## orthorhombic In3TaO4 in Imm2
HSE06 results
remark: doubtful: it relaxed to a cell whose proportions differ from the given one's by over 8%
mean atomic volume: 20.3 A^3/atom